DFT results

- Rb2GeBr3Cl2I (space group P1): DFT-LDA (remark: doubtful: it includes the strain energy of another functional's geometry) relative energy vs. the Cm ordering with 60% heteroatomic pairs -8.170 meV atom⁻¹